orthorhombic CuFrS (#63) by PBEsol+SOC => theoretical band gap 1.44 eV